{"compound": "polar orthorhombic (Pca21) Hf0.5Zr0.5O2 with Y on 6.25% of the cation sites and compensating vacancies on 1.56% of the O sites", "system": "(001) film at -1% biaxial strain, one quasi-random Hf15Zr15Y2O63 cell, lowest unconstrained path found for polarization reversal in 32 formula units", "method": "HSE06 on r2SCAN+rVV10 geometries", "remark": "not checked against measurements", "polarization switching barrier [meV per formula unit]": 33.7}
{"compound": "aqueous cleavage of the Si-O bond of Si(OH)2-O in the ring Si(OH)2O(SiH2O) (a cluster model of strained SiO2) by water", "system": "+3 explicit H2O, pure H2O, associative, not the lowest path found", "method": "r2SCAN-D4/SMD//B3LYP-D4", "remark": "this method missed its lab check", "Gibbs energy of activation at 25 °C taken as the largest increase from the reactants or any preceding minimum [kJ/mol]": 21.0}
{"compound": "silylation channel of the gas-phase SnCl2 + Si2H6 reaction leading to Sn(SiH3)Cl + SiH3Cl", "method": "ωB97X-D3(BJ)", "bond length r(Sn–Cl) (reactant 1, reacting bond) [Å]": 2.35, "MBO(Sn–Cl) for the reacting bond in the first reactant": 1.01, "Hirshfeld charge q_Sn in reactant 1 [e]": 0.49, "r_Si–Si (reacting bond, reactant 2) [Å]": 2.33, "Mayer bond order of the reactive silicon–silicon bond in reactant 2": 0.95, "partial atomic charge (Hirshfeld) on the reacting silicon of the second reactant [e]": 0.2}
{"compound": "HNMe2 adsorbed on amorphous Si2N2O with 1.7 NH2, 3.4 OH and 3.4 NH per nm²", "system": "0.85 intact molecules per nm²", "method": "rev-vdW-DF2//r2SCAN+rVV10", "remark": "not checked against measurements; one small patch, and a learned potential made the glass; the surface is metastable, as it has a lower form", "E_ad (negative values indicate attraction to the surface) [eV]": -0.75}
{"compound": "clean NiSi(010) (Pnma setting, b the shortest axis)", "system": "Si atom (in Br3Si; bonded to 3 Br, and to Si of the surface) of reacted SiBr4 (split into Br3Si (on Ni and Si) and Br (on Si)), adsorbed at an areal density of 0.89/nm²", "method": "RPBE ΔSCF on r2SCAN+rVV10 geometries", "remark": "not checked against measurements; the thin slab distorts; the surface is metastable, as it has a lower form; other products may be lower", "Si 2p3/2 BE shift from Si with 4 bonded Br neighbors in SiBr4 vapor (WF of the adsorbate-free surface added) [eV]": -3.18}
{"compound": "amorphous SiO2 (OH/Si = 1/6, modeled as Si36O75H6)", "system": "reaction Si-OH + HCl → Si-Cl + H2O of one molecule with one Si-OH bond, one site selected for low TS energy, d(Si–O) = 1.61 Å, ∠Si–O–H = 125°, attacked Si with 4 O neighbors, leaving O with 1 H and 1 Si", "method": "rev-vdW-DF2 on r2SCAN+rVV10 geometries", "remark": "the same calculation in r2SCAN+rVV10 missed its lab check on reaction energies; the glass is a bond-switching model", "energy change on reaction (starting from the free gas and the empty glass, by-product lost to the gas phase, negative if energetically favoured) [eV]": 0.36}
{"compound": "gas-phase dissociative electron attachment e⁻ + HfCp(NH2)2 → HfCp(NH2)⁻ + NH2", "method": "PBE0-D3(BJ)//ωB97X-D3(BJ)", "remark": "not checked against measurements", "0 K thermochemical limit for the reaction [eV]": 4.09}
{"compound": "fluorosilicate glass (SiOF) with 7% F (modelled as Si36F8O68)", "system": "reaction Si-F + HBr → Si-Br + HF of one molecule with one Si-F bond, at one 1.58 Å bond picked for a low transition state, with the attacked Si bonded to 1 F and 3 O, and the leaving F to 1 Si", "method": "r2SCAN on r2SCAN+rVV10 geometries", "remark": "not checked against measurements; the glass is a bond-switching model", "energy of the molecular precursor state relative to the gas-phase molecule plus the empty glass [eV]": -0.19}